First-principles data

## GaScGe in No. 63, keeping the ScSiGe lattice
DFT-PBEsol results
bulk elastic modulus: 101 GPa

## FeZnRbCsH6 in No. 156
N12-SX results
conduction-band effective mass: 1.04 m_0

## Ru5CoNi2 in I4/mmm, at 16 GPa
PBEsol+DMFT results
largest long-lived d-shell local moment in the paramagnetic state: 0.845 μB
maximum equal-time d-shell moment: 1.648 μB
effective mass enhancement: 1.717

## Al4Ni2RuMn in No. 123
DFT-PBEsol results
electronic density of states near the Fermi level (within about 0.2 eV): 0.521 states/eV per atom
spin polarization P close to the Fermi level: -32.56 %
Voigt–Reuss–Hill shear modulus: 74.00 GPa
isotropic Young's modulus in the Voigt–Reuss–Hill (VRH) scheme: 194.3 GPa
C11: 318.4 GPa
C12: 71.46 GPa

## Cu2AuSn in R3m, at 2.5 GPa
EV93 results
calculated VBM–CBM gap: 0.00 eV

## SnSe2 in No. 166
r2SCAN+D3(BJ) results
formation energy per atom: -0.44 eV per atom
measured: SnSe2 (P-3m1): formation enthalpy = -124.7 kJ/mol, or -0.4308 eV/atom (298 K)

## MgB2GeO6 in R-3, at 8 GPa
DFT-HSE06 results
length of lattice vector a: 4.522 Å
lattice parameter c: 14.07 Å
mass per unit volume: 4.288 g/cm3
average nearest-neighbor distance: 1.488 Å
shortest O–neighbor distance in the first coordination shell: 1.368 Å
largest O–ligand distance in the first coordination shell: 1.368 Å

## Bi3O4At in P4/mmm
LC-ωPBE results
calculated lowest direct band-gap energy E_dir: 6.640 eV
median ħω of optical transitions: 10.98 eV

## Ir2Co3Si5 in No. 12, +0.8% [100] uniaxial strain
DFT-r2SCAN results
length of lattice vector a: 13.16 Å
b-axis length: 3.596 Å
lattice parameter c: 5.328 Å
mass per unit volume: 9.760 g/cm3
average nearest-neighbor distance: 2.315 Å
shortest Ir–neighbor distance in the first coordination shell: 2.382 Å

## ZnCdCs2F6 in No. 225
HLE16 results
conduction-band effective mass: 0.57 m_0

## IrKTe2 in No. 166
DFT-r2SCAN results
conduction-band effective mass: 0.27 m_0

## C8H7BrO2 in No. 2, biaxial ε_∥ = -2%, (001) plane
r2SCAN+D3(BJ) results
remark: doubtful
direction-averaged hole mass m_h (harmonic mean): 2.862 m_0

## Ru2ZrN in No. 129
DFT-HSE06 results
remark: doubtful
lowest optical phonon frequency at Γ (imaginary shown as negative): 95.66 cm^-1

## Al4Mo3 in No. 139
MS0 results
electronic density of states near the Fermi level (within about 0.2 eV): 0.631 states/eV per atom

## Hf4MnRh3 in P4/mmm, +2.4% uniaxial strain along [110]
DFT-HSE06 results
calculated VBM–CBM gap: 0.00 eV

## IrY6O12 in No. 148, under uniaxial strain of +4.5% in the [0001] direction, other dimensions fixed
DFT-HSE06 results
maximum site-projected spin moment: 1.765 μB